Relaxed structures from a DFT study of these cases:
- an O vacancy with added 2 F near the interface of monoclinic HfO2(001) on amorphous SiO2
- an O vacancy near the interface of monoclinic HfO2(001) on amorphous SiO2

They can include metastable forms and reference structures, such as a clean host or a free molecule. Learned potentials proposed many of the starting structures, and made any amorphous part.

A periodic cell (F2Hf50O177Si39), relaxed in r2SCAN:
268
Lattice="11.4649 0 0 0.1224 11.5557 0 0 0 26.6217" pbc="T T T"
O 10.496 1.858 0.099
O 0.537 4.107 0.052
O 2.896 8.671 0.122
O 7.938 8.855 0.107
O 3.455 11.347 0.091
O 1.184 6.759 0.219
O 6.148 4.188 0.293
O 2.783 2.323 0.506
O 9.645 5.323 0.528
O 0.594 9.337 0.537
O 7.46 0.267 0.622
Hf 5.685 11.425 0.671
O 5.463 7.025 0.768
Hf 3.551 6.801 0.966
Hf 9.996 9.043 0.978
Hf 0.782 2.261 1.22
Hf 7.753 4.521 1.234
Hf 9.127 0.816 1.402
Hf 4.724 3.214 1.378
Hf 0.133 5.61 1.587
Hf 2.413 10.13 1.568
Hf 6.821 8.02 1.68
O 1.198 0.346 1.783
O 8.302 2.713 1.794
O 3.607 4.918 1.753
O 5.839 9.754 1.881
O 10.63 7.381 2.003
O 5.472 1.472 2.353
O 10.132 10.718 2.401
O 0.911 3.799 2.543
O 7.749 6.193 2.461
O 3.291 8.377 2.588
O 10.812 1.776 2.735
O 8.613 8.7 2.721
O 6.29 4.051 2.813
O 1.677 6.299 2.828
O 3.855 10.993 2.792
O 3.539 2.876 3.228
O 10.333 5.15 3.237
O 8.148 0.592 3.29
O 1.248 9.767 3.282
O 5.893 7.612 3.504
Hf 0.21 0.032 3.657
Hf 7.138 2.324 3.679
Hf 2.618 4.644 3.701
Hf 9.493 7 3.71
Hf 4.833 9.377 3.759
Hf 3.971 1.083 4.032
Hf 1.775 7.961 4.14
Hf 8.664 10.331 4.098
Hf 10.857 3.382 4.153
Hf 6.315 5.714 4.17
O 1.935 0.804 4.424
O 6.65 10.07 4.446
O 8.848 3.088 4.48
O 4.317 5.422 4.475
O 11.226 7.591 4.565
O 5.862 1.342 5.028
O 1.309 3.667 5.101
O 8.218 5.957 5.112
O 10.548 10.581 5.054
O 3.65 8.277 5.177
O 11.145 1.499 5.329
O 6.588 3.806 5.373
O 2.063 6.113 5.42
O 8.945 8.414 5.371
O 4.368 10.751 5.361
O 3.589 2.079 5.903
O 1.361 9.015 5.927
O 8.276 11.303 5.937
O 10.494 4.404 5.965
O 5.955 6.604 6.059
Hf 1.586 1.765 6.29
Hf 8.469 4.086 6.335
Hf 10.846 8.652 6.343
Hf 6.275 10.982 6.298
Hf 3.926 6.389 6.382
Hf 9.9 0.448 6.707
Hf 5.314 2.771 6.711
Hf 0.766 5.101 6.784
Hf 7.7 7.37 6.787
Hf 3.099 9.687 6.765
O 8.931 2.246 7.076
O 4.355 4.553 7.14
O 6.688 9.134 7.081
O 2.157 11.491 7.087
O 11.32 6.897 7.229
O 6.198 1.073 7.643
O 1.646 3.388 7.715
O 10.887 10.301 7.667
O 8.575 5.677 7.763
O 3.998 7.985 7.782
O 0.091 1.323 7.927
O 4.78 10.543 7.948
O 7.003 3.656 7.975
O 2.449 5.958 8.044
O 9.345 8.222 8.032
O 8.849 0.127 8.526
O 4.254 2.434 8.549
O 1.992 9.322 8.528
O 11.17 4.77 8.617
O 6.657 7.058 8.685
Hf 7.9 1.906 8.879
Hf 5.666 8.827 8.941
Hf 1.047 11.139 8.899
Hf 3.318 4.235 8.961
Hf 10.236 6.56 9.08
Hf 4.708 0.613 9.296
Hf 0.125 2.936 9.355
Hf 7.112 5.23 9.426
Hf 9.395 9.864 9.364
Hf 2.493 7.586 9.463
O 7.388 9.584 9.677
O 2.7 0.18 9.755
O 9.611 2.574 9.759
O 5.088 4.899 9.849
O 0.543 7.154 9.933
O 6.585 0.865 10.213
O 2.041 3.14 10.306
O 11.268 10.14 10.263
O 8.95 5.477 10.392
O 4.422 7.76 10.426
O 0.394 1.031 10.504
O 7.325 3.329 10.517
O 5.12 10.234 10.532
O 2.816 5.597 10.627
O 9.705 7.973 10.736
O 4.311 1.57 11.108
O 8.972 10.951 11.114
O 11.274 3.929 11.225
O 2.144 8.931 11.153
Hf 2.27 1.32 11.415
O 6.703 6.099 11.519
Hf 9.196 3.627 11.597
Hf 4.716 5.886 11.629
Hf 7.063 10.466 11.58
Hf 0.121 8.287 11.744
Hf 6.18 2.215 11.804
Hf 3.896 9.427 11.934
Hf 10.702 11.525 11.947
Hf 1.552 4.606 12.046
Hf 8.42 7.024 12.333
O 7.497 8.739 12.309
O 5.017 3.812 12.516
O 9.731 1.849 12.562
O 1.496 6.912 12.585
O 3.044 11.232 12.643
O 7.157 0.673 12.792
O 2.546 2.887 12.848
O 11.115 9.84 12.824
O 0.791 0.682 13.001
O 7.685 2.961 13.014
O 4.061 7.697 13.002
O 9.325 4.979 13.06
O 5.486 10.473 13.071
O 10.488 7.085 13.158
O 3.305 5.388 13.25
Si 8.414 1.514 13.595
Si 4.008 3.033 13.561
Si 2.757 6.873 13.595
O 4.747 1.526 13.687
O 0.467 4.807 13.653
Si 1.864 11.228 13.813
F 9.323 11.548 13.786
Si 10.565 5.595 13.919
O 1.874 9.604 14.077
O 8.056 6.946 14.322
Si 5.292 11.549 14.27
O 3.887 3.542 15.044
O 2.393 7.326 15.111
O 8.271 1.821 15.234
O 4.247 10.75 15.223
O 6.309 0.283 15.35
O 1.941 0.351 15.278
O 10.365 5.366 15.51
Si 1.672 8.74 15.463
O 8.998 9.082 15.565
F 10.866 11.002 15.597
Si 8.201 7.655 15.741
O 0.109 8.554 15.743
Si 10.398 9.597 16.142
Si 6.996 1.479 16.187
Si 3.059 11.053 16.26
O 6.016 2.78 16.407
O 6.744 7.894 16.377
Si 4.622 3.618 16.467
O 2.366 9.626 16.638
O 4.754 5.201 16.765
Si 10.201 5.817 17.047
O 8.967 6.853 16.959
O 3.397 0.333 17.538
O 3.548 2.993 17.493
O 0.095 6.553 17.538
O 4.553 7.769 17.627
O 7.26 0.848 17.668
Si 6.071 8.371 17.749
O 10.323 9.774 17.726
O 6.322 9.96 17.819
Si 4.176 6.206 17.905
O 2.592 6.066 18.108
O 9.971 4.643 18.181
Si 3.066 1.718 18.332
O 1.482 1.742 18.609
Si 1.144 6.356 18.744
Si 7.047 11.144 18.659
Si 10.066 10.482 19.142
O 10.778 0.307 19.238
O 4.95 5.728 19.242
O 6.636 7.752 19.157
O 8.469 10.711 19.33
Si 10.681 4.33 19.638
O 0.64 5.111 19.648
O 1.176 7.694 19.63
Si 0.361 1.427 19.741
O 3.933 1.747 19.675
O 5.954 11.448 19.812
O 10.956 2.769 19.928
Si 6.132 6.488 20.033
O 10.689 9.463 20.239
O 7.377 5.506 20.292
O 1.84 10.051 20.458
Si 0.705 8.885 20.583
Si 4.804 0.809 20.651
O 9.784 4.841 20.89
O 1.153 0.949 21.095
O 5.799 1.744 21.498
Si 8.319 5.033 21.519
O 5.47 6.867 21.476
Si 2.191 11.219 21.542
O 3.794 11.545 21.512
O 5.201 4.232 21.962
O 7.725 3.617 22.105
O 0.646 8.406 22.129
Si 6.223 3.033 22.349
Si 5.033 5.737 22.553
O 8.308 6.2 22.672
O 1.707 10.638 23.002
O 3.549 5.876 23.113
Si 0.778 9.344 23.436
O 6.014 5.841 23.837
O 6.054 2.511 23.883
Si 7.407 6.616 23.975
O 10.793 9.813 23.952
O 7.124 8.179 24.244
O 10.141 0.709 24.322
O 11.248 3.001 24.413
O 1.715 4.708 24.36
O 8.293 10.421 24.492
O 3.531 1.456 24.582
Si 3.224 5.21 24.564
O 1.379 8.451 24.635
O 10.717 5.522 24.757
Si 9.822 10.773 24.797
Si 4.81 2.458 24.893
O 4.142 3.918 24.931
Si 0.339 4.378 25.063
Si 11.098 1.626 25.201
O 8.153 6.039 25.299
Si 7.28 9.425 25.287
O 1.131 1.079 25.667
O 3.456 6.251 25.72
O 5.949 10.217 25.704
Si 9.692 6.236 25.777
Si 2.764 1.114 25.973
O 10.146 7.747 26.005
Si 1.396 8.247 26.225
O 5.224 1.852 26.359
O 9.984 10.782 26.417

A periodic cell (F2Hf50O177Si39), relaxed in HSE06:
268
Lattice="11.4649 0 0 0.1224 11.5557 0 0 0 26.6217" pbc="T T T"
O 10.501 1.859 0.113
O 0.534 4.107 0.062
O 2.904 8.668 0.149
O 7.948 8.851 0.107
O 3.463 11.351 0.105
O 1.192 6.764 0.24
O 6.165 4.169 0.301
O 2.795 2.325 0.516
O 9.643 5.329 0.526
O 7.474 0.277 0.624
O 0.605 9.338 0.553
Hf 5.708 11.428 0.651
O 5.46 7.028 0.797
Hf 3.549 6.8 0.994
Hf 10.007 9.044 0.986
Hf 0.791 2.261 1.227
Hf 7.758 4.52 1.247
Hf 9.134 0.822 1.418
Hf 4.733 3.212 1.377
Hf 0.132 5.614 1.594
Hf 2.421 10.135 1.586
Hf 6.823 8.032 1.685
O 1.209 0.351 1.798
O 8.312 2.716 1.81
O 3.622 4.913 1.773
O 5.84 9.766 1.884
O 10.634 7.384 2.017
O 5.476 1.478 2.349
O 10.134 10.724 2.416
O 0.912 3.806 2.547
O 7.75 6.202 2.463
O 3.292 8.387 2.609
O 10.825 1.779 2.737
O 8.62 8.706 2.729
O 6.305 4.056 2.817
O 1.691 6.301 2.825
O 3.854 10.991 2.819
O 3.55 2.876 3.234
O 10.336 5.154 3.237
O 8.155 0.596 3.299
O 1.25 9.773 3.29
O 5.906 7.626 3.51
Hf 0.214 0.034 3.664
Hf 7.143 2.327 3.68
Hf 2.629 4.644 3.698
Hf 9.498 7.004 3.717
Hf 4.842 9.382 3.768
Hf 3.972 1.085 4.042
Hf 1.776 7.964 4.147
Hf 8.668 10.336 4.114
Hf 10.861 3.385 4.155
Hf 6.32 5.722 4.17
O 1.937 0.815 4.429
O 8.853 3.093 4.486
O 4.324 5.439 4.473
O 6.659 10.077 4.462
O 11.229 7.596 4.58
O 5.864 1.351 5.034
O 1.309 3.672 5.101
O 8.216 5.969 5.111
O 10.551 10.589 5.073
O 3.65 8.286 5.186
O 11.147 1.501 5.327
O 6.597 3.81 5.367
O 2.072 6.118 5.407
O 8.959 8.423 5.385
O 4.383 10.752 5.376
O 3.595 2.071 5.912
O 1.367 9.019 5.929
O 10.499 4.415 5.956
O 8.285 11.309 5.952
O 5.963 6.615 6.059
Hf 1.59 1.771 6.284
Hf 8.477 4.095 6.325
Hf 6.284 10.994 6.31
Hf 3.935 6.398 6.372
Hf 10.857 8.67 6.351
Hf 9.905 0.46 6.725
Hf 5.321 2.778 6.711
Hf 0.773 5.118 6.772
Hf 7.698 7.394 6.794
Hf 3.106 9.695 6.77
O 8.935 2.252 7.082
O 4.345 4.549 7.112
O 6.702 9.16 7.106
O 2.147 11.487 7.078
O 11.333 6.918 7.242
O 6.203 1.08 7.655
O 1.642 3.403 7.703
O 8.576 5.697 7.748
O 10.885 10.309 7.694
O 4.005 7.994 7.787
O 0.102 1.331 7.91
O 7.016 3.668 7.954
O 2.454 5.962 8.018
O 4.784 10.548 7.97
O 9.357 8.236 8.063
O 1.995 9.329 8.524
O 8.871 0.143 8.569
O 4.28 2.451 8.557
O 11.173 4.792 8.592
O 6.68 7.094 8.678
Hf 7.894 1.922 8.878
Hf 3.324 4.239 8.938
Hf 1.061 11.145 8.888
Hf 5.674 8.851 8.966
Hf 10.246 6.569 9.071
Hf 4.697 0.62 9.319
Hf 0.124 2.955 9.329
Hf 7.122 5.252 9.392
Hf 2.526 7.582 9.444
Hf 9.399 9.874 9.409
O 2.685 0.249 9.717
O 7.395 9.611 9.725
O 9.605 2.597 9.753
O 5.103 4.951 9.777
O 0.543 7.159 9.977
O 6.596 0.881 10.234
O 2.023 3.168 10.285
O 11.289 10.15 10.32
O 8.96 5.503 10.355
O 4.435 7.769 10.402
O 0.375 1.068 10.46
O 7.324 3.362 10.497
O 2.836 5.607 10.585
O 5.111 10.23 10.583
O 9.739 8.011 10.794
O 4.315 1.559 11.12
O 2.167 8.85 11.111
O 11.255 3.955 11.178
O 9.016 10.897 11.205
Hf 2.27 1.335 11.448
O 6.736 6.145 11.476
Hf 9.187 3.687 11.561
Hf 4.748 5.908 11.571
Hf 7.048 10.492 11.623
Hf 0.192 8.285 11.715
Hf 6.181 2.232 11.808
Hf 10.621 0.132 11.898
Hf 1.539 4.616 11.983
Hf 3.873 9.389 12.011
O 5.075 3.913 12.405
Hf 8.407 7.065 12.361
O 7.451 8.772 12.376
O 9.728 1.911 12.523
O 1.524 6.85 12.542
O 2.828 11.103 12.476
O 7.184 0.69 12.806
O 2.584 2.944 12.806
O 0.821 0.824 12.931
O 0.159 10.081 12.894
O 7.708 2.992 12.997
O 9.344 5.074 13.008
O 4.108 7.568 12.966
O 5.379 10.585 13.107
O 3.309 5.294 13.193
O 10.532 7.174 13.19
Si 4.03 3.254 13.495
Si 1.513 10.895 13.544
Si 8.429 1.549 13.585
O 4.85 1.736 13.592
O 0.453 4.811 13.6
Si 2.782 6.784 13.566
F 9.301 0.058 13.751
Si 10.59 5.644 13.897
O 2.237 9.303 13.904
Si 5.102 0.199 14.227
O 8.025 6.919 14.334
O 4.009 3.671 15.01
O 2.413 7.11 15.106
O 1.496 11.358 15.132
O 3.974 11.371 15.124
O 8.247 1.819 15.218
O 6.258 0.296 15.325
Si 1.863 8.622 15.361
O 10.398 5.387 15.482
O 0.285 8.687 15.653
O 9.127 8.823 15.739
Si 8.173 7.505 15.809
F 10.479 10.995 15.841
Si 2.762 11.044 16.094
Si 6.984 1.456 16.182
Si 10.478 9.488 16.262
O 6.73 7.874 16.404
O 6.017 2.754 16.456
Si 4.623 3.588 16.484
O 2.665 9.464 16.478
O 4.742 5.13 16.932
Si 10.145 5.683 17.048
O 8.791 6.551 16.992
O 3.466 2.879 17.348
O 2.8 0.298 17.447
O 7.266 0.792 17.64
O 11.427 6.525 17.582
O 4.521 7.719 17.63
Si 6.022 8.344 17.761
O 6.271 9.936 17.827
O 10.546 9.546 17.86
Si 4.096 6.188 17.976
O 9.992 4.458 18.133
O 2.5 6.067 18.104
Si 2.903 1.688 18.25
Si 7.077 11.09 18.635
O 1.404 1.977 18.738
Si 1.049 6.31 18.76
O 10.812 0.266 19.191
O 6.571 7.75 19.181
Si 10.135 10.413 19.157
O 8.527 10.621 19.212
O 4.795 5.796 19.377
O 3.945 1.542 19.45
Si 10.628 4.243 19.641
O 0.583 5.031 19.638
O 1.069 7.624 19.677
Si 0.309 1.419 19.791
O 6.064 11.415 19.856
O 10.832 2.7 20.064
Si 6.051 6.516 20.083
O 7.276 5.5 20.287
O 10.692 9.498 20.372
O 1.859 9.961 20.475
Si 4.801 0.761 20.558
Si 0.689 8.836 20.638
O 9.698 4.853 20.819
O 1.134 0.867 21.092
O 5.676 1.823 21.383
O 3.797 11.519 21.447
Si 8.25 5.02 21.482
O 5.47 6.921 21.549
Si 2.204 11.159 21.522
O 5.165 4.281 21.991
O 7.667 3.598 22.059
O 0.661 8.358 22.181
Si 6.156 3.04 22.299
Si 5.019 5.776 22.602
O 8.271 6.174 22.645
O 1.75 10.599 22.997
O 3.536 5.913 23.161
Si 0.809 9.328 23.458
O 6.003 2.456 23.812
O 6.007 5.861 23.879
Si 7.412 6.616 23.964
O 10.834 9.823 23.975
O 7.152 8.182 24.233
O 10.157 0.708 24.338
O 11.24 3.003 24.429
O 1.725 4.677 24.375
O 8.324 10.41 24.491
O 3.509 1.449 24.586
Si 3.224 5.199 24.588
O 1.406 8.452 24.664
O 10.74 5.53 24.767
Si 9.846 10.77 24.808
Si 4.797 2.439 24.867
O 4.156 3.908 24.917
Si 0.344 4.374 25.074
Si 11.101 1.63 25.218
O 8.18 6.045 25.273
Si 7.305 9.42 25.281
O 1.134 1.099 25.699
O 5.977 10.215 25.695
O 3.45 6.211 25.767
Si 9.705 6.24 25.776
Si 2.772 1.117 25.991
O 10.16 7.744 26.022
Si 1.407 8.248 26.249
O 5.222 1.844 26.336
O 9.994 10.779 26.427
